Simulation summary

r2SCAN+D3(BJ)-ATM gives a (100)-oriented surface of ZnRh$_2$Nb (I4/mmm) (t$_{film}$ = 8.1 Å) a specific surface energy of 2.7 J/m^2.
r2SCAN+rVV10 predicts that Fe at the Co position in Al$_2$CoRh (Fm$\bar{3}$m) (1 out of 8) has a density of states within about 0.4 eV of the Fermi energy of 0.297 states/eV per atom.
MACE-MPA-0+D3(BJ) (machine-learned potential) gives InGaSTe (P-3m1) a bulk elastic modulus of 21 GPa.
PBEsol gives MoWP₂O₈F₂ (P1̄) an E$_{form}$ of -2.1 eV atom⁻¹.